formula	case	functional	remark	core-level Hf 4f7/2 binding-energy shift (relative to the substrate's own line) [eV]
amorphous HfO2 with 6.7 OH per nm²	surface Hf atom (bonded to 6 O, and to N of the adsorbate; 3.0 Å below the adsorbate-free surface's top heavy atom) beside reacted Sn(NMe2)4 (turned into C8H25N4Sn (with H from the slab, on Hf and O)), coverage 0.84 per nm²	HSE06 ΔSCF on r²SCAN+rVV10 geometries	its lab check passed, but had no case like this; one small patch, and a learned potential made the glass; other products may be lower; less sure for a transition metal in a compound	0.45